Calculated properties

| Compound | Symmetry | Theory | Result |
|---|---|---|---|
| rhombohedral TaPu₃Li₃S₈ | R3̄m | r²SCAN | μ_0M_s 0.57 T; spin polarization ratio at the Fermi level 100 % |
| RbGdP2Se6 | P21 | r2SCAN+rVV10 | μ_0M_s 0.30 T |
| Eu2SiTe2S2 | P21/m | r2SCAN+rVV10 | μ_0M_s 0.87 T; spin polarization ratio at the Fermi level 84 % |
| tetragonal Pd₉FeMg₂ | P4/mmm | r²SCAN | μ_0M_s 0.31 T; spin polarization ratio at the Fermi level -30 % |
| triclinic MnNa₄O₄ | P1̄ | r2SCAN+U | μ_0M_s 0.29 T |
| Ni2Ir | Cmcm | r²SCAN | μ_0M_s 0.63 T; spin polarization ratio at the Fermi level -46 % |
| triclinic MoEuO₄Br | P1̄ | r²SCAN | μ_0M_s 0.55 T; spin polarization ratio at the Fermi level 85 % |
| trigonal VNpCsBr₆ | P312 | r2SCAN+U | μ_0M_s 0.22 T |
| tetragonal FeMnTi₄ | P4/mmm | r²SCAN | μ_0M_s 0.29 T; spin polarization ratio at the Fermi level 0.0 % |
| monoclinic VHgTlCl₄ | P2₁/m | r2SCAN+U+rVV10 | μ_0M_s 0.11 T |
| tetragonal In₅Hf₄Sc | P4/mmm | r²SCAN | μ_0M_s 0.031 T; spin polarization ratio at the Fermi level 6 % |
| tetragonal CoMoTi₂ | P4/mmm | r²SCAN | μ_0M_s 0.074 T; spin polarization ratio at the Fermi level 9 % |